{"formula": "Ni7Ru", "sg": "Im-3m", "case": "on the lattice of Fe7Ru", "xc": "DFT-PBE", "density of states within about 0.2 eV of the Fermi level [states/eV per atom]": 1.688, "spin polarisation near the Fermi level [%]": -39.94, "largest spin moment on one atom [μB]": 1.002}
{"formula": "Bi3Sb", "sg": "Cm", "case": "+2.25% uniaxial strain along [100]", "xc": "WC", "remark": "doubtful", "density of states within about 0.2 eV of the Fermi level [states/eV per atom]": 0.102}
{"formula": "Pt2Mo-type VNi2", "sg": "Immm", "xc": "DFT-PBE", "density of states within about 0.2 eV of the Fermi level [states/eV per atom]": 0.894, "mean Fermi velocity [10⁵ m/s]": 3.366, "Drude plasma energy (mean over directions) [eV]": 5.192, "resistivity times mean free path, ρλ (mean over directions) [10⁻¹⁶ Ω m²]": 6.860}
{"formula": "cubic SrVO3", "xc": "PW91", "density of states within about 0.2 eV of the Fermi level [states/eV per atom]": 0.339, "spin polarisation near the Fermi level [%]": 12.60, "largest spin moment on one atom [μB]": 0.241}
{"formula": "ZrN", "sg": "P-6m2", "xc": "DFT-PBEsol", "density of states within about 0.2 eV of the Fermi level [states/eV per atom]": 0.739, "mean Fermi velocity [10⁵ m/s]": 3.203, "energy relative to the rocksalt structure [meV/atom]": 405.7}
{"formula": "rock-salt LuS", "sg": "Fm-3m", "xc": "revPBE", "density of states within about 0.2 eV of the Fermi level [states/eV per atom]": 0.410, "mean Fermi velocity [10⁵ m/s]": 9.521}
{"formula": "HfV3Si4", "sg": "Pm", "case": "on the lattice of HfTi3Si4", "xc": "DFT-PBE", "density of states within about 0.2 eV of the Fermi level [states/eV per atom]": 0.858}
{"formula": "Ga2NP", "sg": "P3m1", "xc": "LAK", "density of states within about 0.2 eV of the Fermi level [states/eV per atom]": 0.046}